2H-WSSe; rev-vdW-DF2; second-order elastic constant C33 55.43 GPa; second-order elastic constant C44 18.39 GPa; ν (Hill average) 0.200
Ba4Zr3TiO12 [P4/mmm], at 2 gigapascals; DFT-HSE06; computed energy gap 3.2 eV